compound; symmetry; system; experiment; functional; remark; result
Ga5P3As2; Cm, No. 8; neutral arsenic vacancy (site 1 of 2), 30-atom simulation cell; -; rSCAN; doubtful; "total spin magnetic moment of the cell 0.111 μB; maximum local spin moment 0.016 μB"
Ga2InN3; P63mc, No. 186; neutral gallium vacancy (site 1 of 2), 36 atoms per supercell, pure elements as reference; -; revPBE+D3; doubtful: it includes the strain energy of another functional's geometry; defect formation enthalpy ΔH_f 7.26 eV
ZnMg2Si3N6; Cm, No. 8; -; -; PBE; -; "lattice parameter along the a axis 5.344 Å; b-axis length 9.255 Å; unit cell dimension c 5.604 Å; D_calc 3.567 g cm⁻³; average nearest-neighbour interatomic distance 1.790 Å; lattice parameter β (conventional cell) 108.6 °"
Pb2CO3Br2; P4/mbm, No. 127; selenium dopant on a bromine site (13-fold site), on 1 of 8 sublattice sites; -; LDA; -; maximum local spin moment 0.243 μB
WTiO5(100) slab; Pmn21, No. 31; 9.5 Å thick layer; -; HSEsol; -; E_vac − E_VBM 7.65 eV
Nb2S5(010) slab; Pmmn, No. 59; 7.5 Å thick layer; -; r2SCAN; -; work function Φ 5.57 eV
AlAgRhRu; F-43m, No. 216; manganese dopant on a ruthenium site, on 1 of 8 sublattice sites; -; PBE; -; "lattice parameter along the a axis 6.190 Å; mean distance between the dopant and its 8 nearest neighbours 2.709 Å; relative change in volume per atom 0.339 %"
Ru2NbTa(110) slab; P4/mmm, No. 123; 8.7 Å thick layer; -; r2SCAN; -; DOS near E_F (about ±0.2 eV) 0.881 states/eV per atom
WMoN2; P3m1; S substituting for N (site 1 of 8), 12.5% S; -; MS2; -; DOS near E_F (about ±0.4 eV) 0.459 states/eV per atom
L10 GaMn(110) slab; -; 9.6 Å thick layer; -; r2SCAN; -; magnetic moment 1.61 μB/atom
In2AlCu3O6(010) slab; C2/m, No. 12; 9.5 Å thick layer; -; PBE; -; conduction band minimum below the vacuum level 3.71 eV
NiMo; -; (001) slab, thickness ≈ 11 Å, indexed as {001} in the underlying tetragonal cell, Mn substituted for the outermost Mo; -; PBE; -; magnetic moment 1.09 μB/atom
Zr3HfO8; P-42m, No. 111; neutral zirconium vacancy (site 2 of 2), 24-atom simulation cell; -; LDA; -; "total spin magnetic moment of the cell 4 μB; maximum local spin moment 0.662 μB"
Al3Ga3Sb2P4; Cm, No. 8; -; -; r2SCAN; doubtful: it includes the strain energy of another functional's geometry; enthalpy of mixing ΔH_mix from the Cm end members GaAlP2 and GaAlSb2 37.18 meV per atom
MoVH(010) slab; Cm, No. 8; 4.7 Å thick layer; -; PBE; -; work function Φ 3.91 eV
TaZrC2; P4/mmm, No. 123; -; -; PBEsol; -; "G_VRH 207.9 GPa; polycrystalline Young's modulus (Hill) 503.1 GPa; isotropic Poisson ratio (VRH) 0.209; polycrystalline longitudinal sound velocity 7.353 km/s; polycrystalline transverse sound velocity 4.457 km/s; Debye temperature Θ_D from the average sound velocity 645.1 K"
germanium(001) slab; -; H-passivated thin film, t = 11.5 Å; -; PBE; -; E_vac − E_VBM 4.69 eV
rock-salt tin selenide; Fm-3m, No. 225; -; SnSe (Pnma): formation enthalpy = -88.7 kJ/mol (298.15 K); r2SCAN; doubtful: it includes the strain energy of another functional's geometry; enthalpy of formation -0.40 eV atom⁻¹
magnesium oxide; -; iron dopant on a magnesium site, on 1 of 27 sublattice sites; -; PBE; -; "lattice parameter along the a axis 4.251 Å; mean distance between the dopant and its 6 nearest neighbours 2.162 Å; relative change in volume per atom 0.301 %"
GeSb2S4; R3m, No. 160; neutral antimony vacancy (site 2 of 2), 28 atoms per supercell, pure elements as reference; -; rVV10; -; defect formation enthalpy ΔH_f 1.18 eV
CdSr3Ba2O6; Pmm2, No. 25; -; -; PBEsol; -; calculated band gap E_g 1.79 eV
alpha-Si3N4; P31c; Ga substituting for Si (site 2 of 2), 1 in 12; -; LDA; -; "lattice parameter along the a axis 7.834 Å; unit cell dimension c 5.607 Å; mean distance between the dopant and its 4 nearest neighbours 1.864 Å; relative change in volume per atom 2.179 %"
Zr3HfN4; Pm-3m, No. 221; -; -; PBEsol; -; cell volume per atom 11.7 Å3/atom
lead(II) oxide; -; nanosheet; -; RPBE; -; E_vac − E_VBM 3.92 eV